First-principles data

Q: What does EAM (force field) give for Ti4CoCuAl4 in Amm2 (remark: doubtful: it relaxed to a cell whose proportions differ from the given one's by over 8%)?
A: The aggregate shear-wave velocity V_S is 2.640 km s⁻¹ and the θ_D from elastic constants is 348.8 K.

Q: What does MACE-MPA-0 (machine-learned potential) give for Nb4CoIr3 in I4/mmm?
A: The aggregate shear-wave velocity V_S is 2.502 km s⁻¹ and the θ_D from elastic constants is 333.7 K.

Task: estimate the DFT-HSE06 result for VWIrAu in Pmmm.
Answer: aggregate shear-wave velocity V_S 2.951 km s⁻¹ and θ_D from elastic constants 399.7 K

Task: estimate the DFT-PBEsol result for WMoRuPt in Pmmm.
Answer: aggregate shear-wave velocity V_S 3.301 km s⁻¹ and θ_D from elastic constants 446.7 K

Q: What does PET-OMat-S (machine-learned potential) give for Sc4Au4Sn3Ge in P-43m?
A: The aggregate shear-wave velocity V_S is 2.168 km s⁻¹ and the θ_D from elastic constants is 255.7 K.

Task: estimate the PET-MAD-S 1.6 (machine-learned potential) result for Rb2Cs2Zn4As3P in Cm.
Answer: aggregate shear-wave velocity V_S 2.312 km s⁻¹ and θ_D from elastic constants 248.1 K

Task: estimate the DFT-PBEsol result for Au2SbAsS4 in P1.
Answer: aggregate shear-wave velocity V_S 1.323 km s⁻¹ and θ_D from elastic constants 151.7 K

Task: estimate the DFT-PBEsol result for La2AlSi in Amm2.
Answer: aggregate shear-wave velocity V_S 2.068 km s⁻¹ and θ_D from elastic constants 232.0 K

Q: What does DFT-PBEsol give for Rb4SeS5 in Cm?
A: The aggregate shear-wave velocity V_S is 1.710 km s⁻¹ and the θ_D from elastic constants is 183.1 K.

Q: What does DFT-PBEsol give for CsRbSe2 in Pmc21?
A: The aggregate shear-wave velocity V_S is 1.345 km s⁻¹ and the θ_D from elastic constants is 136.8 K.

Q: What does SevenNet-0 (machine-learned potential) give for Hf3ZrV4Sn4 in Amm2 (remark: doubtful: it relaxed to a cell whose proportions differ from the given one's by over 8%)?
A: The aggregate shear-wave velocity V_S is 1.209 km s⁻¹ and the θ_D from elastic constants is 149.8 K.

Q: What does DFT-r2SCAN give for SrEuCu2As2 in P-3m1?
A: The aggregate shear-wave velocity V_S is 2.659 km s⁻¹ and the θ_D from elastic constants is 313.9 K.

Task: estimate the DFT-PBEsol result for BaSr2S3 in Immm.
Answer: aggregate shear-wave velocity V_S 2.776 km s⁻¹ and θ_D from elastic constants 300.9 K

Task: estimate the DFT-PBEsol result for CsKMgSe2 in I-4m2.
Answer: aggregate shear-wave velocity V_S 1.196 km s⁻¹ and θ_D from elastic constants 123.8 K

Task: estimate the rVV10 result for BiSb3P4O4 in P1.
Answer: aggregate shear-wave velocity V_S 1.960 km s⁻¹ and θ_D from elastic constants 233.2 K

Task: estimate the MACE-MPA-0 (machine-learned potential) result for Co9Ni2Ir in P-62m.
Answer: aggregate shear-wave velocity V_S 3.066 km s⁻¹ and θ_D from elastic constants 455.2 K

Task: estimate the DFT-PBEsol result for Ra2SrCaBr8 in C2/m.
Answer: aggregate shear-wave velocity V_S 1.192 km s⁻¹ and θ_D from elastic constants 122.8 K

Q: What does DFT-PBEsol give for Ti2RuCu in P4/mmm?
A: The aggregate shear-wave velocity V_S is 2.650 km s⁻¹ and the θ_D from elastic constants is 368.5 K.

Q: What does PET-MAD-S 1.6+D3(BJ) (machine-learned potential) give for Ag2CdGeSeS3 in Cm?
A: The aggregate shear-wave velocity V_S is 1.622 km s⁻¹ and the θ_D from elastic constants is 190.9 K.

Task: estimate the DFT-PBEsol result for K2HSBr in P21/m.
Answer: aggregate shear-wave velocity V_S 1.652 km s⁻¹ and θ_D from elastic constants 182.5 K

Task: estimate the PET-MAD-S 1.6 (machine-learned potential) result for Na2In3Br4Cl in C2/m.
Answer: aggregate shear-wave velocity V_S 1.391 km s⁻¹ and θ_D from elastic constants 146.9 K

Q: What does HISS give for Li2MgZnH6 in R3?
A: The aggregate shear-wave velocity V_S is 3.884 km s⁻¹ and the θ_D from elastic constants is 619.1 K.

Q: What does SevenNet-0 (machine-learned potential) give for Rb2YScSeS3 in Pm?
A: The aggregate shear-wave velocity V_S is 2.504 km s⁻¹ and the θ_D from elastic constants is 275.8 K.

Q: What does HSE03 give for Ru2PtNi in Cmmm?
A: The aggregate shear-wave velocity V_S is 3.235 km s⁻¹ and the θ_D from elastic constants is 454.6 K.